1. triclinic BaTi8O16 (space group #2), (010) facet, Ba termination above 2 O, from the bulk band edges: r2SCAN+U electron affinity 1.82 eV
2. Th3P4-type trihafnium tetranitride, Al on the Hf site: DFT-HSE06 transition level above valence band (+1/-1) 0.14 eV, transition level below conduction band (+1/-1) 1.81 eV
3. monoclinic KAgHfTe2Se (space group #11), excess electron self-trapped as a small polaron: r2SCAN+rVV10 (remark: no self-trapped carrier was found) trapping energy 0.00 eV
4. cubic dysprosium(III) oxide (space group #206), (201) facet, O termination above Dy, DyO2, 2 O and O: DFT-r2SCAN surface energy 1.95 J/m2
5. SrPd2Cu3 (space group P6/mmm), (10-11) surface, ending in half a plane of Cu over Pd: DFT-r2SCAN tensile surface stress averaged over directions 0.9 N/m
6. Cu2GeS3 (space group Imm2), interstitial S, in the growth that favours it most: r2SCAN with HSE06 band edges (remark: further charges may be stable) formation energy with Fermi level at valence band top (charge 0) 2.34 eV
7. hexagonal ScMnGe (space group #189), dilute B on the Ge site: DFT-r2SCAN heat of solution at saturation 0.57 eV, change of volume -11.8 Å³ per solute atom
8. trigonal trimagnesium diantimonide (space group #164), (0001) facet, a half layer of Mg termination above Sb, from the bulk band edges: DFT-HSE06 ionization potential 3.79 eV [experimental value: Mg3Sb2 (P-3m1): ionisation energy = 3.8 eV (photoemission threshold)]
9. tetragonal Ta4CoP (space group #124), (110) facet, a half layer of Ta termination above Ta and Ta: DFT-r2SCAN work function 4.05 eV
10. Sr6Pd5O15 (space group C2), Cl on O's site, site 4c at 0.14 0.85 0.85: DFT-HSE06 transition level above valence band (+1/0) 1.27 eV, transition level below conduction band (+1/0) 1.27 eV
11. antiperovskite Na3OCl, (210) facet, a half layer of NaCl termination above Na2O, from the bulk band edges: DFT-r2SCAN electron affinity 1.60 eV
12. trigonal Bi4GeTe7 (space group #164), Te vacancy, Wyckoff 2d, x = 1/3, y = 2/3, z = 0.65, chemical potentials most favourable to this defect: r2SCAN+rVV10 with HSE06 band edges (remark: further charges may be stable) formation energy with Fermi level in mid gap 1.51 eV
13. hexagonal Tb3WO6(BO3) (space group #173), F on the O site, Wyckoff position 6c at (0.2, 0.73, 0.67): DFT-HSE06 (remark: further charges may be stable; 4f levels left out) transition level above valence band (+1/0) 3.92 eV, transition level below conduction band (+1/0) 0.94 eV
14. monoclinic SiSeS (space group #14), N on the Se site: r2SCAN+rVV10 with HSE06 band edges (remark: further charges may be stable) transition level above valence band (0/-1) 1.09 eV, transition level below conduction band (0/-1) 2.60 eV
15. β-gallia (space group #12), F on the O site, 4i position, fractional coordinates 0.16, 0, 0.61: r2SCAN with HSE06 band edges transition level below conduction band (+1/0) 0.03 eV
16. wurtzite AlN (space group P63mc), interstitial H next to interstitial N: PBE0 transition level above valence band (+2/+1) 0.79 eV, transition level above valence band (+1/0) 2.28 eV, transition level above valence band (0/-2) 4.80 eV